With optB88-vdW, we obtain for CsYTe2 [R3m] (remark: doubtful: it includes the strain energy of another functional's geometry) an energy of formation of -1.49 eV/atom.